Q: What does r2SCAN+rVV10 give for CsGdCdTe3 (Cmcm)?
A: The incompressibility is 22 GPa.

Q: What does r2SCAN+rVV10 give for Nb2Se3S (P-6m2)?
A: The incompressibility is 47 GPa.

Task: estimate the r2SCAN result for Hf2ZrNi2Rh2As4 (Pm).
Answer: incompressibility 154 GPa

Task: estimate the r2SCAN result for LiYbAs (Pnma).
Answer: incompressibility 47 GPa

Task: estimate the r2SCAN result for HfZrP (Pnma).
Answer: incompressibility 136 GPa

Task: estimate the r2SCAN+rVV10 result for CdInPS (R3m).
Answer: incompressibility 66 GPa

Task: estimate the r2SCAN result for monoclinic GaAlO3 (C2/m).
Answer: incompressibility 193 GPa

Task: estimate the r2SCAN result for MgSe2 (Pnnm).
Answer: incompressibility 53 GPa

Task: estimate the r2SCAN result for Ca2MgAu4Zn3 (P-4m2).
Answer: incompressibility 72 GPa

Task: estimate the r2SCAN+rVV10 result for Ba8Se3S4 (C2/m).
Answer: incompressibility 38 GPa

Task: estimate the r2SCAN result for Li3PrSb2 (P-3m1).
Answer: incompressibility 44 GPa

Q: What does r2SCAN give for Ni9InAl2 (P4/mmm)?
A: The incompressibility is 191 GPa.

Task: estimate the r2SCAN result for Sr2Pt3AgGe4 (P-4m2).
Answer: incompressibility 102 GPa

Q: What does r2SCAN give for Ca2SnGe (Amm2)?
A: The incompressibility is 46 GPa.

Q: What does r2SCAN+rVV10 give for Y2InBi (Cmcm)?
A: The incompressibility is 60 GPa.

Task: estimate the r2SCAN result for Hf2Pt9Ga (P4/mmm).
Answer: incompressibility 244 GPa